Computed values

* Nb2VB6 (space group P6/mmm), (11-26) surface: r²SCAN+rVV10 surface energy per unit area 2.50 J/m2
* Tm2In3 (space group P4/m), (310) surface: r2SCAN surface energy per unit area 0.96 J/m2
* monoclinic Ag2Ga2SeS3(20-1) surface (space group C2, No. 5): r²SCAN+rVV10 surface energy per unit area 0.57 J/m2
* tetragonal Sr2Cu3O4Cl2(001) surface (space group I4/mmm, No. 139): r2SCAN surface energy per unit area 0.48 J/m2
* Ba3Ge2B6O16 (space group P-1), (110) surface: r2SCAN (remark: may be polar) surface energy per unit area 0.81 J/m2
* Ru2Al3 (space group P-3m1), (01-11) surface: r2SCAN surface energy per unit area 1.88 J/m2
* orthorhombic ordered Mg0.5Zn0.5O(320) surface (space group Pna21, No. 33): r2SCAN surface energy per unit area 1.36 J/m2
* orthorhombic Na3Cd2Cl7(111) surface (space group Cmc21, No. 36): r2SCAN surface energy per unit area 0.27 J/m2